## amorphous InGaZnO4, Zn atom (bonded to 3 O; 2.26 Å from the defect) at interstitial H (charge -1; as H on metal; nearest metals In at 1.9 Å, Zn at 2.1 Å, Ga at 2.1 Å, Zn at 2.3 Å and In at 3.1 Å)
LAK on r2SCAN geometries results
remark: such values missed their lab check; a learned potential made the glass; usually not the lowest form at this charge
C_Q(⁶⁷Zn): 51.8 MHz